{"formula": "In1 Ir1 O4", "sg": "P2/c", "case": "(001) surface plane, 7.9 Å thick layer", "xc": "HISS+SOC", "ionization energy [eV]": 7.6}
{"formula": "Cu1 Sc1 Sr1 Te3", "sg": "Cmcm", "case": "(110) surface plane, 8.0 Å thick layer", "xc": "WC", "ionization energy [eV]": 4.5}
{"formula": "ordered In0.5Al0.5Te", "sg": "R3m", "case": "(11-20) surface plane, 6.1 Å thick layer", "xc": "r²SCAN", "ionization energy [eV]": 4.8}
{"formula": "NaPdO6I", "sg": "P312", "case": "(11-20) surface, 5.1 Å film", "xc": "WC", "ionization energy [eV]": 6.7}